DFT results

Compound  Symmetry  System  Functional  Remark  Result
Ga7AlP4As4  No. 160  neutral As vacancy (site 3 of 4), supercell of 48 atoms  LDA  doubtful  cell spin magnetic moment 0.485 μ_B; largest atomic spin magnetic moment 0.100 μ_B
Ba5V5O14  P-3m1  S substituting for V (site 2 of 3), 1 in 5  HSE  -  cell spin magnetic moment 6 μ_B; largest atomic spin magnetic moment 2.183 μ_B
Ge3N4  No. 159  Li substitutional on Ge (site 1 of 2), 1-in-12 replacement  GGA-PBEsol  doubtful: the cell isn't fully relaxed  cell spin magnetic moment 2.5 μ_B; largest atomic spin magnetic moment 0.502 μ_B
shcherbinaite (V2O5)  -  Mg substitutional on vanadium, x_Mg = 25%  r²SCAN  doubtful: the cells may differ in a second way, such as a distortion that only some of them made, so their differences needn't come from the stated change  cell spin magnetic moment 1 μ_B; largest atomic spin magnetic moment 0.384 μ_B
Ga2Al5N7  No. 44  C substitutional on N (site 2 of 4), x_C = 2.86%  TASK  -  cell spin magnetic moment 0.998 μ_B; largest atomic spin magnetic moment 0.349 μ_B
Sr3Sc4O9  No. 146  Hg substitutional on Sc (site 2 of 4), 1-in-8 replacement  r²SCAN  -  cell spin magnetic moment 1 μ_B; largest atomic spin magnetic moment 0.162 μ_B
ilmenite-type MgTiO3  -  Gd substitutional on Ti, 1-in-8 replacement  GGA-PBEsol  -  cell spin magnetic moment 6 μ_B; largest atomic spin magnetic moment 6.532 μ_B
Hf4ZrS2Se8  No. 156  Ta substitutional on Hf (site 4 of 4), 1-in-12 replacement  LDA  doubtful  cell spin magnetic moment 0.012 μ_B; largest atomic spin magnetic moment 0.004 μ_B
In7GaTe4Se4  Pm  Bi substituting for Te (site 1 of 4), 1 in 8  r²SCAN+D4  doubtful: the moment doesn't fit the electron count, so bands are partly filled on this k-mesh  cell spin magnetic moment 0.556 μ_B; largest atomic spin magnetic moment 0.186 μ_B
MnGeCl4  C2/m  neutral Cu interstitial, 36-atom cell  r²SCAN+rVV10  -  cell spin magnetic moment 29 μ_B; largest atomic spin magnetic moment 4.540 μ_B
ZnSiO3  No. 72  Ni substitutional on Si, 1-in-8 replacement  AM05  -  cell spin magnetic moment 4 μ_B; largest atomic spin magnetic moment 1.995 μ_B
SrCaPI  No. 160  neutral Sr vacancy, supercell of 28 atoms  r²SCAN  -  cell spin magnetic moment 2 μ_B; largest atomic spin magnetic moment 0.231 μ_B
InAl4BAs6  No. 156  Ti substitutional on In, 1-in-4 replacement  r²SCAN+rVV10  doubtful: the moment doesn't fit the electron count, so bands are partly filled on this k-mesh  cell spin magnetic moment 0.778 μ_B; largest atomic spin magnetic moment 0.630 μ_B
SnGe2SiO8  No. 65  neutral Ge vacancy, supercell of 24 atoms  AM05  -  cell spin magnetic moment 3.933 μ_B; largest atomic spin magnetic moment 0.473 μ_B
zinc blende AlSb  -  Ag substitutional on Al, 1-in-27 replacement  r²SCAN  doubtful: the moment doesn't fit the electron count, so bands are partly filled on this k-mesh  cell spin magnetic moment 1.25 μ_B; largest atomic spin magnetic moment 0.109 μ_B
Rh4CoAl5  No. 123  Ru substitutional on Co, 1-in-4 replacement  r²SCAN  doubtful  cell spin magnetic moment 0.623 μ_B; largest atomic spin magnetic moment 0.955 μ_B
Rb2FeI4  No. 4  neutral I vacancy (site 1 of 4), supercell of 28 atoms  GGA-PBEsol  -  cell spin magnetic moment 15 μ_B; largest atomic spin magnetic moment 3.205 μ_B
CaAl2Se4  No. 66  neutral Al interstitial, supercell of 28 atoms  r²SCAN+D3(BJ)  doubtful  cell spin magnetic moment 0.500 μ_B; largest atomic spin magnetic moment 0.174 μ_B
rhombohedral perovskite LaAlO3  -  Nb substitutional on Al, 1-in-8 replacement  r²SCAN  -  cell spin magnetic moment 2 μ_B
kesterite-type Cu2ZnSnSe4  -  Ni substitutional on Sn, 1-in-5 replacement  GGA-PBEsol  doubtful: the moment doesn't fit the electron count, so bands are partly filled on this k-mesh  cell spin magnetic moment 1.186 μ_B; largest atomic spin magnetic moment 0.643 μ_B
LiMgFeO3  No. 5  neutral Mg vacancy, supercell of 36 atoms  PBEsol+U  -  cell spin magnetic moment 2 μ_B; largest atomic spin magnetic moment 4.303 μ_B
LaNbO4  No. 4  neutral La vacancy, supercell of 24 atoms  SCAN  -  cell spin magnetic moment 3 μ_B; largest atomic spin magnetic moment 0.667 μ_B
GdH2O2Cl  No. 11  Zr substitutional on Gd, 1-in-4 replacement  r²SCAN  -  cell spin magnetic moment 22 μ_B; largest atomic spin magnetic moment 6.770 μ_B
eulytine (Bi4Si3O12)  -  Ni substitutional on Bi, 1-in-8 replacement  r²SCAN+rVV10  doubtful: the run may have ended in a false, metastable or unconverged electronic or spin state  cell spin magnetic moment 3 μ_B